Calculated properties

crystal  space group  system  functional  remark  result
FeB-type HfSi  Pnma  -3% biaxial strain in the (001) plane  DFT-r2SCAN  -  near-Fermi-level density of states (DOS, window half-width ≈ 0.2 eV) 0.219 states/eV per atom
orthorhombic MnVHf  Imma  +1% strain applied along the [001] axis  WC  -  near-Fermi-level density of states (DOS, window half-width ≈ 0.2 eV) 0.658 states/eV per atom; energy difference ΔE with respect to the unstrained lattice 0.686 meV/atom; uniaxial stress σ (positive in tension) 1.585 GPa
tetragonal Ni₃Pd₃FeMn  P4̄m2  +1% biaxial (001) strain at constant perpendicular cell length  DFT-PBEsol  -  near-Fermi-level density of states (DOS, window half-width ≈ 0.2 eV) 0.690 states/eV per atom; spin polarisation near the Fermi level -41.58 %; maximum atom-resolved spin moment 3.718 Bohr magnetons; energy difference ΔE with respect to the unstrained lattice 3.048 meV/atom; average in-plane stress (σxx + σyy)/2 (tensile > 0) 4.026 GPa
hexagonal TiAlGeN  P6̄m2  -  rev-vdW-DF2  doubtful: the k-mesh, or the interpolation on it, may be too coarse  near-Fermi-level density of states (DOS, window half-width ≈ 0.2 eV) 0.350 states/eV per atom